compound, symmetry, functional, remark, result
KLi4CuO2Se, P4/mmm, MACE-MPA-0 (machine-learned potential), -, elastic constant C44 9.34 GPa; Poisson's ratio (Hill average) 0.346
MgHg2MnTe4, P-4m2, PET-OMat-S (machine-learned potential), not the ground state, elastic constant C44 17.67 GPa; Poisson's ratio (Hill average) 0.342; longitudinal speed of sound in a polycrystal 2.969 km/s; transverse speed of sound in a polycrystal 1.455 km/s; elastic Debye temperature 148.9 K
ordered ZnSe0.125Te0.875, P-42m, PET-MAD-S 1.6 (machine-learned potential), -, elastic constant C44 32.75 GPa; Poisson's ratio (Hill average) 0.285; longitudinal speed of sound in a polycrystal 3.801 km/s; transverse speed of sound in a polycrystal 2.084 km/s; elastic Debye temperature 228.5 K
MgZrPtAg, F-43m, r²SCAN, -, elastic constant C44 49.11 GPa; Poisson's ratio (Hill average) 0.371; longitudinal speed of sound in a polycrystal 4.328 km/s; transverse speed of sound in a polycrystal 1.962 km/s; elastic Debye temperature 251.5 K
Ti2AgAl3, P3m1, EAM (force field), -, elastic constant C44 18.47 GPa; Poisson's ratio (Hill average) 0.368; longitudinal speed of sound in a polycrystal 4.966 km/s; transverse speed of sound in a polycrystal 2.268 km/s; elastic Debye temperature 294.7 K
V3Re, Fm-3m, PBEsol, -, elastic constant C44 52.58 GPa; Poisson's ratio (Hill average) 0.373; longitudinal speed of sound in a polycrystal 5.737 km/s; transverse speed of sound in a polycrystal 2.582 km/s; elastic Debye temperature 366.8 K
AuIrTe2, R-3m, PET-OMat-S (machine-learned potential), -, elastic constant C44 12.07 GPa; Poisson's ratio (Hill average) 0.359
ordered ZnS0.4Te0.6, I-4m2, MACE-MPA-0 (machine-learned potential), -, elastic constant C44 29.66 GPa; Poisson's ratio (Hill average) 0.312; longitudinal speed of sound in a polycrystal 3.958 km/s; transverse speed of sound in a polycrystal 2.070 km/s; elastic Debye temperature 233.3 K